Calculated properties

According to LDA, rutile TiO2 with 1 Dy for Ti and 1 Ta for Ti in 8 formula units (lowest arrangement found, stress-free, space group Cm, the ideal rutile cell's axes a ≤ b) (remark: not checked against measurements; its symmetry isn't settled; undoped rutile TiO2 comes out much too soft; includes local shifts around the defects) has a mean polar displacement Δ_Ti along a of 0.029 angstrom, a mean polar off-centring of titanium along the b axis of 0.029 angstrom and a polar displacement parallel to c averaged over titanium sites of 0.003 angstrom.